Relaxed structures from a DFT study of interstitial H near the interface of SiO2 on Si(001)

They can include metastable forms and reference structures, such as a clean host or a free molecule. Learned potentials proposed many of the starting structures, and made any amorphous part.

A periodic cell (H7O86Si166, charge +1), relaxed in r2SCAN:
259
Lattice="12.1738 0 0 0 12.1738 0 -0.3008 0.1299 29.8115" pbc="T T T"
O 5.99 6.061 0.086
Si 9.366 11.239 0.12
O 3.818 1.392 0.195
Si 2.472 8.947 0.411
Si 2.271 0.922 0.539
O 10.432 10.085 0.478
Si 4.502 5.55 0.638
Si 11.742 7.671 0.629
Si 7.122 10.559 0.636
Si 5.295 1.922 0.694
Si 11.921 3.906 0.731
Si 7.475 6.604 0.671
Si 9.574 3.281 0.893
O 9.887 0.309 0.996
Si 2.333 10.981 1.683
Si 3.533 7.337 1.824
Si 6.123 0.081 1.922
Si 1.129 2.433 1.948
Si 7.22 8.579 1.931
Si 10.923 9.425 1.924
Si 8.427 4.959 2.038
Si 12.115 5.865 1.982
Si 4.833 3.734 2.071
Si 9.674 1.39 2.214
Si 4.185 11.561 3.148
Si 5.34 8.006 3.242
Si 0.527 10.415 3.166
Si 2.93 3.14 3.317
Si 1.778 6.639 3.26
Si 9.055 9.089 3.331
Si 7.817 0.688 3.431
Si 11.593 1.78 3.447
Si 6.655 4.282 3.413
Si 10.261 5.554 3.388
Si 1.139 8.549 4.545
Si 3.558 1.221 4.565
Si 6.005 6.178 4.646
Si 4.766 9.804 4.628
Si 10.889 3.677 4.694
Si 2.377 4.918 4.725
Si 8.455 10.96 4.668
Si -0.036 12.11 4.724
Si 7.218 2.48 4.79
Si 9.666 7.342 4.763
Si 1.792 0.612 6.021
Si 5.344 1.837 6.023
Si 4.213 5.532 6.043
Si 11.535 7.973 6.023
Si 2.943 9.159 5.975
Si 6.608 10.371 6.012
Si 10.273 11.558 6.048
Si 9.077 3.074 6.081
Si 0.532 4.307 6.05
Si 7.813 6.738 6.063
Si 9.681 1.231 7.401
Si 1.155 2.458 7.373
Si 4.789 3.68 7.385
Si 8.441 4.906 7.416
Si -0.06 6.138 7.396
Si 3.58 7.359 7.383
Si 7.217 8.563 7.412
Si 10.891 9.759 7.423
Si 2.37 10.969 7.384
Si 5.998 12.198 7.381
Si 7.833 0.642 8.738
Si 11.505 1.86 8.748
Si 2.969 3.084 8.745
Si 6.611 4.277 8.762
Si 10.281 5.527 8.753
Si 1.766 6.731 8.754
Si 5.4 7.946 8.773
Si 9.052 9.151 8.777
Si 0.543 10.398 8.762
Si 4.185 11.579 8.751
Si -0.065 0.057 10.123
Si 3.575 1.252 10.096
Si 7.244 2.464 10.118
Si 10.909 3.698 10.109
Si 2.388 4.905 10.119
Si 5.998 6.1 10.136
Si 9.647 7.311 10.139
Si 1.137 8.555 10.101
Si 4.799 9.775 10.124
Si 8.444 11.004 10.109
Si 1.758 0.667 11.485
Si 5.404 1.852 11.453
Si 9.073 3.11 11.47
Si 0.578 4.287 11.475
Si 4.186 5.501 11.531
Si 7.823 6.688 11.514
Si 11.487 7.937 11.461
Si 2.964 9.146 11.452
Si 6.62 10.406 11.476
Si 10.266 11.634 11.465
Si 6.006 0.064 12.845
Si 9.688 1.308 12.832
Si -0.022 6.115 12.812
Si 7.198 8.556 12.801
Si 10.837 9.774 12.779
Si 2.344 10.97 12.776
Si 1.2 2.493 12.892
Si 4.827 3.643 12.862
Si 8.457 4.873 12.921
Si 3.554 7.358 12.865
Si 8.996 9.204 14.137
Si 0.507 10.339 14.094
Si 4.147 11.563 14.146
Si 7.841 0.76 14.182
Si 11.511 1.915 14.214
Si 10.363 5.531 14.187
Si 1.748 6.719 14.249
Si 5.394 7.981 14.191
Si 3.061 3.022 14.289
Si 6.604 4.227 14.297
Si -0.097 12.166 15.425
Si 6.005 6.158 15.515
Si 9.727 7.408 15.459
Si 8.372 11.073 15.453
Si 3.589 1.116 15.642
Si 10.948 3.736 15.629
Si 2.525 4.914 15.588
Si 1.059 8.565 15.566
Si 4.781 9.793 15.568
Si 7.18 2.406 15.787
Si 7.968 6.577 16.69
Si 10.284 11.452 16.731
Si 1.767 0.121 16.823
Si 2.831 9.38 16.831
Si 6.446 10.934 16.8
Si 8.95 3.559 16.919
Si 0.703 4.365 16.907
Si 11.262 8.482 16.898
Si 5.541 1.06 17.01
Si 4.311 5.59 17.02
O 8.365 5.071 17.23
O 10.742 9.975 17.278
O 2.322 10.846 17.352
O 0.442 5.814 17.618
H 4.774 4.37 17.753
H 10.042 0.168 17.9
O 7.846 7.616 17.947
O 1.235 0.781 18.227
O 1.048 3.385 18.174
O 3.06 8.455 18.181
O 6.894 10.164 18.201
O 11.367 7.873 18.419
O 9.374 3.114 18.47
Si 4.128 7.318 18.651
Si 7.02 8.676 18.831
Si 11.798 6.399 18.87
Si 1.561 2.127 19.032
O 5.526 8.085 18.991
O 10.495 5.482 19.122
Si 4.589 1.361 19.197
O 3.164 2.188 19.282
Si 9.675 4.204 19.619
O 4.338 12.031 19.815
O 3.684 6.704 20.106
O 5.594 2.166 20.195
O 0.545 6.443 20.187
O 7.828 8.805 20.229
O 0.696 2.097 20.418
O 8.365 4.719 20.391
H 2.126 11.019 20.561
O 10.586 3.516 20.799
O 6.009 5.727 20.819
Si 3.456 11.401 21.039
O 10.564 0.905 21.146
O 7.967 1.437 21.054
Si 11.5 2.221 21.231
O 8.749 11.119 21.179
Si 4.626 6.376 21.383
H 2.201 8.499 21.402
Si 6.528 2.023 21.499
Si 7.218 4.933 21.489
Si 8.101 9.682 21.553
Si 9.085 0.438 21.655
Si 0.581 6.964 21.707
O 4.153 10.086 21.684
O 11.351 7.727 21.991
O 6.763 3.511 22.106
O 1.857 7.885 22.055
O 3.319 0.353 22.197
H 10.095 4.328 22.169
O 5.042 7.701 22.2
O 3.927 5.25 22.309
O 6.688 9.842 22.31
O 5.838 1.084 22.632
O 9.144 8.977 22.559
Si 5.205 9.26 22.588
O 0.642 5.66 22.674
O 7.818 5.813 22.731
O 11.82 2.607 22.787
O 3.86 2.687 23.146
Si 4.308 1.14 23.2
O 9.992 4.464 23.162
Si 10.418 8.247 23.193
O 9.007 0.587 23.268
Si 3.829 4.232 23.559
Si 8.936 5.665 23.859
Si 11.087 3.397 23.975
O 9.851 6.955 24.035
Si 1.05 5.33 24.199
O 11.287 9.144 24.221
O 4.962 9.431 24.188
O 2.401 4.483 24.273
O 11.279 0.233 24.468
Si 9.817 0.896 24.618
O 5.012 4.513 24.632
O 4.226 0.454 24.668
O 10.086 2.498 24.82
O -0.129 4.356 24.807
O 1.137 6.691 25.027
O 1.682 11.978 24.966
O 4.787 7.048 25.119
O 8.474 5.043 25.242
Si 5.418 8.501 25.441
O 7.05 8.475 25.577
Si 0.211 12.151 25.617
Si 4.943 5.608 25.827
Si 11.163 9.37 25.838
Si 3.079 12.272 25.757
O 9.022 0.403 25.895
O 9.565 9.4 26.062
O 11.901 10.749 26.304
Si 1.123 7.391 26.49
O 2.253 8.543 26.499
O 0.307 1.329 26.55
O 11.854 8.13 26.634
Si 8.054 9.24 26.61
O 2.9 1.398 26.713
Si 7.777 5.039 26.73
O 6.321 5.721 26.653
O 3.321 11.008 26.724
O 3.694 5.23 26.757
O 7.429 10.722 26.816
O 4.816 8.966 26.873
O 7.474 3.523 27.161
Si 8.248 12.062 27.203
Si 3.328 9.484 27.262
Si 1.556 1.929 27.458
O 1.75 3.552 27.598
O 1.402 6.206 27.573
O 8.75 5.863 27.723
O 7.256 1.019 27.764
Si 2.491 5.001 27.809
O 8.166 8.438 28.001
Si 7.286 2.504 28.407
O 9.314 11.698 28.355
Si 8.75 7.131 28.786
O 3.028 9.384 28.845
O 1.272 1.204 28.875
H -0.155 4.277 29.132
O 5.891 2.619 29.23
H 6.044 10.475 29.197
O 8.566 2.798 29.337
O 3.173 5.153 29.266
O 10.28 7.415 29.305
O 0.68 8.45 29.802

A periodic cell (H7O86Si166, charge +1), relaxed in r2SCAN:
259
Lattice="12.1738 0 0 0 12.1738 0 -0.3008 0.1299 29.8115" pbc="T T T"
O 5.991 6.074 0.096
Si 9.38 11.255 0.111
O 3.815 1.388 0.22
Si 2.479 8.953 0.415
O 10.433 10.089 0.473
Si 2.267 0.917 0.552
Si 4.505 5.559 0.648
Si 11.754 7.679 0.644
Si 7.131 10.576 0.623
Si 5.289 1.914 0.725
Si 11.919 3.91 0.734
Si 7.476 6.628 0.672
Si 9.574 3.284 0.906
O 9.897 0.311 1.011
Si 2.332 10.98 1.692
Si 3.534 7.343 1.831
Si 6.121 0.074 1.934
Si 7.215 8.598 1.93
Si 10.921 9.435 1.924
Si 1.122 2.434 1.952
Si 8.424 4.971 2.033
Si 12.116 5.867 1.99
Si 4.828 3.74 2.079
Si 9.674 1.392 2.226
Si 5.338 8.015 3.245
Si 0.522 10.419 3.17
Si 4.181 11.558 3.156
Si 2.923 3.143 3.32
Si 1.776 6.642 3.265
Si 9.051 9.096 3.329
Si 7.813 0.688 3.438
Si 6.653 4.29 3.413
Si 10.256 5.558 3.389
Si 11.59 1.784 3.456
Si 1.128 8.55 4.546
Si 3.549 1.222 4.566
Si 5.998 6.182 4.645
Si 4.756 9.804 4.637
Si 10.879 3.68 4.696
Si 2.367 4.918 4.729
Si 8.447 10.961 4.673
Si -0.044 12.11 4.728
Si 7.209 2.484 4.789
Si 9.655 7.345 4.761
Si 1.783 0.611 6.022
Si 5.334 1.838 6.022
Si 0.52 4.309 6.05
Si 4.205 5.531 6.042
Si 11.522 7.973 6.021
Si 2.931 9.156 5.977
Si 6.598 10.371 6.016
Si 9.066 3.075 6.081
Si 7.803 6.739 6.062
Si 10.263 11.559 6.05
Si 9.665 1.23 7.4
Si 1.139 2.456 7.37
Si 4.774 3.678 7.384
Si 8.425 4.905 7.415
Si 12.095 6.137 7.393
Si 3.563 7.354 7.381
Si 7.202 8.561 7.413
Si 10.876 9.757 7.42
Si 2.356 10.966 7.383
Si 5.984 12.197 7.381
Si 7.818 0.641 8.737
Si 11.488 1.86 8.744
Si 2.951 3.08 8.74
Si 1.746 6.728 8.748
Si 4.168 11.574 8.749
Si 6.595 4.274 8.761
Si 10.264 5.525 8.751
Si 5.383 7.941 8.769
Si 9.037 9.147 8.774
Si 0.525 10.396 8.758
Si -0.085 0.054 10.116
Si 3.551 1.246 10.091
Si 7.223 2.46 10.117
Si 10.886 3.695 10.107
Si 2.36 4.9 10.112
Si 5.976 6.095 10.134
Si 9.627 7.307 10.137
Si 1.113 8.549 10.093
Si 4.776 9.766 10.119
Si 8.425 10.998 10.103
Si 5.379 1.843 11.446
Si 2.935 9.139 11.442
Si 1.733 0.664 11.48
Si 9.051 3.106 11.469
Si 0.553 4.28 11.473
Si 4.155 5.497 11.519
Si 7.803 6.682 11.509
Si 11.467 7.929 11.46
Si 6.599 10.396 11.466
Si 10.248 11.627 11.456
Si 9.667 1.298 12.82
Si 4.788 3.636 12.845
Si -0.05 6.104 12.812
Si 7.173 8.548 12.794
Si 10.817 9.768 12.772
Si 2.313 10.962 12.766
Si 5.978 12.221 12.831
Si 1.168 2.485 12.891
Si 8.43 4.87 12.92
Si 3.514 7.348 12.854
Si 8.976 9.2 14.125
Si 0.483 10.329 14.095
Si 4.116 11.55 14.13
Si 7.815 0.747 14.158
Si 11.48 1.9 14.213
Si 10.339 5.518 14.191
Si 5.353 7.978 14.167
Si 3.031 3.013 14.284
Si 6.556 4.229 14.273
Si 1.719 6.699 14.253
Si 8.35 11.067 15.441
Si -0.12 12.155 15.43
Si 5.944 6.16 15.492
Si 9.7 7.405 15.45
Si 3.562 1.101 15.624
Si 10.902 3.712 15.635
Si 2.488 4.893 15.602
Si 1.032 8.548 15.564
Si 4.741 9.777 15.552
Si 7.132 2.398 15.735
Si 7.91 6.589 16.645
Si 10.257 11.443 16.732
Si 1.756 0.099 16.818
Si 2.804 9.348 16.84
Si 6.405 10.934 16.76
Si 8.864 3.56 16.878
Si 0.666 4.312 16.917
Si 11.233 8.477 16.894
Si 5.52 1.056 16.972
Si 4.278 5.576 17.035
O 8.276 5.072 17.152
O 10.712 9.966 17.287
O 2.3 10.818 17.347
O 0.382 5.766 17.615
H 4.769 4.355 17.744
H 10.011 0.159 17.9
O 7.782 7.625 17.905
O 1.258 0.758 18.227
O 1.029 3.352 18.195
O 3.018 8.424 18.203
O 6.819 10.168 18.17
O 9.205 3.11 18.428
O 11.357 7.862 18.419
Si 4.091 7.293 18.689
Si 11.681 6.348 18.822
Si 6.964 8.684 18.793
Si 1.586 2.1 19.043
O 10.333 5.502 19.02
O 5.484 8.075 19.012
Si 4.606 1.357 19.165
O 3.196 2.202 19.242
Si 9.638 4.156 19.584
O 4.331 12.028 19.77
O 5.63 2.123 20.17
O 0.379 6.323 20.192
O 3.664 6.7 20.173
O 7.801 8.846 20.168
O 0.791 2.005 20.458
O 10.747 3.442 20.487
O 8.395 4.64 20.476
H 2.265 10.849 20.647
O 6.041 5.712 20.79
O 8.022 1.49 21.062
H 1.758 8.647 21.14
Si 3.573 11.372 21.055
O 10.604 0.897 21.178
Si 11.539 2.23 21.171
O 8.714 11.164 21.155
Si 4.683 6.359 21.404
Si 6.551 2.001 21.486
Si 7.217 4.893 21.52
Si 8.187 9.678 21.482
Si 9.115 0.464 21.665
Si 0.602 6.808 21.68
O 4.454 10.166 21.68
O 1.341 8.206 21.885
O 6.694 3.486 22.119
O 3.372 0.334 22.196
O 5.07 7.697 22.214
O 9.447 8.97 22.228
O 4.03 5.244 22.378
O 11.191 7.037 22.353
O 6.914 9.649 22.465
O 5.892 1.012 22.6
O 1.067 5.602 22.614
H 10.82 6.113 22.573
Si 5.355 9.232 22.628
O 11.78 2.761 22.687
O 7.708 5.777 22.796
Si 4.377 1.103 23.201
O 3.988 2.666 23.171
O 10.086 4.828 23.243
O 9.015 0.559 23.281
Si 10.3 8.186 23.297
Si 3.97 4.202 23.616
Si 11.031 3.597 23.837
Si 8.833 5.672 23.933
Si 1.221 5.267 24.205
O 9.447 7.155 24.185
O 11.32 9.056 24.165
O 5.026 9.426 24.208
O 11.311 0.35 24.441
O 2.554 4.417 24.373
Si 9.845 1.014 24.584
O 4.28 0.431 24.676
O 10.043 2.631 24.654
O -0.025 4.359 24.716
O 5.131 4.513 24.706
O 1.719 12.034 24.924
O 1.228 6.668 24.986
O 4.827 7.054 25.154
O 8.374 5.027 25.304
Si 5.463 8.508 25.477
O 7.09 8.488 25.615
Si 0.243 12.203 25.567
Si 3.106 12.28 25.748
Si 11.221 9.368 25.794
O 9.107 0.548 25.918
Si 4.98 5.623 25.885
O 9.626 9.42 26.015
O -0.221 10.758 26.191
Si 1.176 7.367 26.455
O 2.307 8.515 26.491
O 0.337 1.331 26.56
O -0.263 8.124 26.575
Si 8.119 9.275 26.6
O 2.933 1.394 26.721
O 3.304 11 26.705
Si 7.749 5.06 26.805
O 3.708 5.237 26.776
O 6.307 5.778 26.782
O 7.526 10.774 26.754
O 4.85 8.993 26.896
O 7.432 3.548 27.227
Si 8.315 12.123 27.181
Si 3.347 9.487 27.265
Si 1.586 1.921 27.466
O 1.776 3.542 27.616
O 1.405 6.188 27.551
O 7.275 1.025 27.765
Si 2.503 4.996 27.82
O 8.764 5.881 27.759
O 8.247 8.494 28.001
Si 7.281 2.495 28.439
O 9.354 11.733 28.352
Si 8.768 7.165 28.798
O 3.028 9.393 28.844
O 1.288 1.192 28.879
H -0.157 4.279 29.135
H 6.053 10.491 29.183
O 5.889 2.593 29.263
O 3.169 5.168 29.28
O 10.3 7.422 29.317
O 8.572 2.779 29.359
O 0.688 8.454 29.808

A periodic cell (H7O86Si166, charge +1), relaxed in r2SCAN:
259
Lattice="12.1738 0 0 0 12.1738 0 -0.3008 0.1299 29.8115" pbc="T T T"
O 5.984 6.065 0.086
Si 9.361 11.244 0.12
O 3.812 1.396 0.197
Si 2.467 8.952 0.412
Si 2.264 0.925 0.54
O 10.427 10.089 0.478
Si 4.496 5.555 0.638
Si 11.737 7.676 0.63
Si 7.117 10.564 0.636
Si 5.289 1.926 0.696
Si 11.915 3.911 0.731
Si 7.47 6.609 0.67
Si 9.568 3.285 0.895
O 9.882 0.313 0.998
Si 2.327 10.985 1.684
Si 3.528 7.341 1.824
Si 6.117 0.084 1.923
Si 1.122 2.437 1.949
Si 7.214 8.584 1.93
Si 10.918 9.43 1.924
Si 8.421 4.964 2.038
Si 12.109 5.87 1.983
Si 4.827 3.739 2.071
Si 9.668 1.394 2.215
Si 4.179 11.565 3.149
Si 5.335 8.01 3.242
Si 0.521 10.42 3.167
Si 2.924 3.145 3.317
Si 1.772 6.643 3.26
Si 9.049 9.093 3.331
Si 7.811 0.692 3.432
Si 11.587 1.784 3.449
Si 6.649 4.286 3.413
Si 10.255 5.558 3.389
Si 1.133 8.553 4.546
Si 3.552 1.225 4.565
Si 5.999 6.182 4.646
Si 4.76 9.808 4.629
Si 10.883 3.681 4.695
Si 2.37 4.922 4.726
Si 8.449 10.964 4.669
Si -0.042 12.114 4.726
Si 7.212 2.484 4.79
Si 9.66 7.346 4.764
Si 1.786 0.616 6.022
Si 5.338 1.841 6.024
Si 4.207 5.536 6.043
Si 11.529 7.976 6.024
Si 2.937 9.162 5.975
Si 6.602 10.375 6.013
Si 10.266 11.562 6.049
Si 9.071 3.078 6.082
Si 0.526 4.311 6.051
Si 7.807 6.741 6.063
Si 9.675 1.234 7.402
Si 1.148 2.461 7.374
Si 4.782 3.683 7.385
Si 8.434 4.909 7.417
Si -0.067 6.142 7.397
Si 3.573 7.362 7.383
Si 7.21 8.567 7.413
Si 10.885 9.762 7.423
Si 2.364 10.973 7.385
Si 5.992 12.201 7.381
Si 7.827 0.646 8.739
Si 11.499 1.864 8.749
Si 2.962 3.087 8.745
Si 6.605 4.281 8.762
Si 10.274 5.531 8.753
Si 1.76 6.735 8.754
Si 5.394 7.949 8.773
Si 9.046 9.154 8.777
Si 0.537 10.402 8.763
Si 4.179 11.582 8.752
Si -0.072 0.061 10.124
Si 3.569 1.256 10.097
Si 7.238 2.467 10.118
Si 10.902 3.702 10.111
Si 2.381 4.909 10.12
Si 5.991 6.103 10.137
Si 9.64 7.314 10.141
Si 1.131 8.558 10.101
Si 4.792 9.778 10.124
Si 8.437 11.006 10.109
Si 1.752 0.671 11.485
Si 5.398 1.856 11.453
Si 9.066 3.114 11.471
Si 0.571 4.29 11.476
Si 4.179 5.505 11.531
Si 7.816 6.691 11.514
Si 11.481 7.94 11.463
Si 2.958 9.149 11.452
Si 6.614 10.408 11.477
Si 10.26 11.635 11.465
Si 5.999 0.066 12.844
Si 9.681 1.31 12.83
Si -0.028 6.117 12.814
Si 7.191 8.558 12.802
Si 10.831 9.776 12.78
Si 2.337 10.973 12.777
Si 1.193 2.496 12.893
Si 4.821 3.647 12.862
Si 8.449 4.877 12.922
Si 3.547 7.361 12.866
Si 8.99 9.205 14.138
Si 0.5 10.341 14.095
Si 4.141 11.566 14.145
Si 7.834 0.762 14.18
Si 11.503 1.915 14.213
Si 10.356 5.534 14.187
Si 5.386 7.984 14.193
Si 3.055 3.025 14.289
Si 6.595 4.232 14.299
Si 1.742 6.722 14.251
Si -0.104 12.168 15.426
Si 5.997 6.163 15.521
Si 9.721 7.41 15.461
Si 8.366 11.076 15.453
Si 3.583 1.119 15.641
Si 10.937 3.735 15.627
Si 2.519 4.916 15.59
Si 1.052 8.568 15.568
Si 4.775 9.797 15.569
Si 7.171 2.407 15.784
Si 7.962 6.58 16.694
Si 10.277 11.454 16.732
Si 1.761 0.127 16.822
Si 2.825 9.386 16.831
Si 6.441 10.937 16.799
Si 8.938 3.558 16.917
Si 0.692 4.366 16.901
Si 11.255 8.485 16.9
Si 5.534 1.063 17.01
Si 4.303 5.591 17.028
O 8.351 5.068 17.227
O 10.734 9.977 17.28
O 2.315 10.851 17.352
O 0.425 5.818 17.601
H 4.768 4.374 17.762
H 10.035 0.171 17.901
O 7.848 7.616 17.954
O 1.23 0.789 18.224
O 1.037 3.393 18.175
O 3.057 8.461 18.183
O 6.893 10.167 18.198
O 11.36 7.874 18.421
O 9.358 3.109 18.468
Si 4.127 7.327 18.654
Si 7.021 8.681 18.833
Si 11.78 6.392 18.858
Si 1.556 2.136 19.03
O 5.527 8.088 18.989
O 10.471 5.48 19.096
Si 4.58 1.368 19.196
O 3.159 2.202 19.276
Si 9.664 4.202 19.613
O 4.324 12.041 19.812
O 3.677 6.745 20.128
O 5.588 2.173 20.191
O 0.52 6.407 20.179
O 7.822 8.815 20.234
O 0.693 2.103 20.417
O 8.359 4.718 20.392
H 2.122 11.012 20.563
O 10.586 3.526 20.791
O 6.009 5.739 20.813
Si 3.447 11.403 21.04
O 10.559 0.916 21.146
O 7.962 1.449 21.055
Si 11.496 2.231 21.228
H 2.357 8.174 21.193
O 8.743 11.131 21.18
Si 4.635 6.388 21.392
Si 6.519 2.029 21.496
Si 7.213 4.937 21.488
Si 8.101 9.692 21.558
Si 9.08 0.45 21.656
Si 0.565 6.965 21.687
O 4.178 10.107 21.682
O 1.798 7.968 21.948
O 11.332 7.702 22.002
O 6.748 3.519 22.104
O 3.309 0.362 22.194
H 10.091 4.348 22.17
O 5.042 7.713 22.212
O 3.93 5.263 22.311
O 6.698 9.844 22.33
O 5.83 1.089 22.627
O 9.15 8.989 22.558
Si 5.209 9.276 22.598
O 0.656 5.67 22.667
O 7.811 5.817 22.73
O 11.816 2.62 22.783
O 3.858 2.696 23.142
Si 4.3 1.145 23.195
O 9.99 4.478 23.162
Si 10.412 8.248 23.2
O 9.003 0.6 23.269
Si 3.83 4.24 23.56
Si 8.926 5.671 23.863
Si 11.087 3.409 23.972
O 9.829 6.967 24.05
Si 1.053 5.342 24.194
O 11.289 9.142 24.222
O 4.957 9.442 24.197
O 2.403 4.493 24.274
O 11.274 0.241 24.467
Si 9.815 0.908 24.619
O 5.013 4.522 24.632
O 4.221 0.463 24.665
O 10.088 2.51 24.819
O -0.129 4.369 24.802
O 1.138 6.704 25.021
O 1.678 11.984 24.966
O 4.781 7.056 25.122
O 8.463 5.041 25.242
Si 5.415 8.509 25.447
O 7.047 8.48 25.58
Si 0.207 12.157 25.616
Si 4.94 5.615 25.829
Si 11.162 9.374 25.838
Si 3.075 12.278 25.756
O 9.02 0.416 25.897
O 9.564 9.405 26.061
O 11.898 10.754 26.302
Si 1.122 7.397 26.488
O 2.252 8.549 26.501
O 0.302 1.334 26.55
O 11.853 8.135 26.635
Si 8.052 9.246 26.61
O 2.896 1.403 26.714
Si 7.771 5.043 26.732
O 6.317 5.728 26.656
O 3.32 11.014 26.723
O 3.692 5.232 26.757
O 7.429 10.729 26.813
O 4.815 8.971 26.879
O 7.466 3.528 27.165
Si 8.245 12.07 27.202
Si 3.325 9.492 27.264
Si 1.552 1.934 27.458
O 1.746 3.556 27.599
O 1.399 6.21 27.568
O 8.747 5.868 27.722
O 7.251 1.023 27.765
Si 2.487 5.005 27.808
O 8.165 8.445 28.001
Si 7.28 2.508 28.409
O 9.31 11.704 28.355
Si 8.746 7.136 28.785
O 3.022 9.393 28.847
O 1.267 1.208 28.875
H -0.161 4.281 29.132
O 5.885 2.622 29.233
H 6.039 10.48 29.197
O 8.561 2.801 29.338
O 3.168 5.159 29.266
O 10.275 7.418 29.306
O 0.675 8.454 29.803
